Computed values

With PBEsol, we obtain for the (100) face of MgNi5 in Cmmm (10.7-Å-thick slab) a net magnetic moment of 0.38 μB per atom.